Calculated properties

| compound | system | functional | remark | result |
|---|---|---|---|---|
| TiN(111) with a full monolayer of O at the next-layer N lattice sites and 1/3 ML H bonded to O | reaction O-H* + Hf(NMe2)4 → O-Hf(NMe2)3* + HNMe2 (Hf(NMe2)4 = tetrakis(dimethylamido)hafnium) at a full inhibitor layer of 3-hexyne (bound by hexyne + H* → C6H11*; 3.1 per nm²), less one molecule per cell,, slab cell with a surface area of 1.62 nm² | r2SCAN+rVV10 | not checked against measurements; other bonds change too | E(adsorbed products) − E(separated reactants) 0.00 eV; ΔE_rxn (separated reactants → separated products) -1.36 eV |
| OH-terminated amorphous HfO2 (6.7 OH nm⁻²) | reaction C2F3O2* + H2O → CF3COOH + OH* at a full inhibitor layer of CF3COOH (bound by CF3COOH + OH* → C2O2F3* + H2O; 4.2 per nm²), slab cell with a surface area of 1.19 nm² | ωB97M-V//r2SCAN+rVV10 | r2SCAN+rVV10 missed its lab check on layers' densities and losses; one patch of a glass that a learned potential made | E(adsorbed products) − E(separated reactants) 0.27 eV; ΔE_rxn (separated reactants → separated products) 1.20 eV |
| methylated amorphous SiO2 (a model of SiOCH), with 2.8 Si-CH3 and 1.4 OH per nm² | reaction O-H* + Co(iPr-amd)2 → O-Co(iPr-amd)* + HiPr-amd (Co(iPr-amd)2 = bis(N,N'-diisopropylacetamidinato)cobalt), 1.45 nm² cell | HSE06-D3(BJ)//r2SCAN+rVV10 | not checked against measurements; one patch of a glass that a learned potential made; the slab may have a lower form | E(adsorbed products) − E(separated reactants) -1.77 eV; ΔE_rxn (separated reactants → separated products) -0.50 eV; reaction energy for desorption of the gaseous product 1.27 eV |
| clean W(110) surface | reaction [C6H6N]* + HfCp2Cl2 → Cl* + [C6H6N]Hf(C5H5)2Cl* (HfCp2Cl2 = dichlorobis(cyclopentadienyl)hafnium) at a full inhibitor layer of aniline (bound by aniline → C6H6N* + ½ H2; 2.7 per nm²), less one molecule per cell,, slab cell with a surface area of 1.48 nm² | optB88-vdW//r2SCAN+rVV10 | not checked against measurements | E(adsorbed products) − E(separated reactants) -1.04 eV |
| clean Ru(0001) surface | reaction Ru(tmm)(CO)3 → Ru(tmm)(CO)2* + CO* (Ru(tmm)(CO)3 = tricarbonyl(trimethylenemethane)ruthenium) at a full inhibitor layer of 1-octanethiol (bound by OctSH → C8H17S* + ½ H2; 5.7 per nm²), slab cell with a surface area of 1.57 nm² | r2SCAN+rVV10 | not checked against measurements; the inhibitors move aside, over an unknown barrier | E(adsorbed products) − E(separated reactants) 1.71 eV |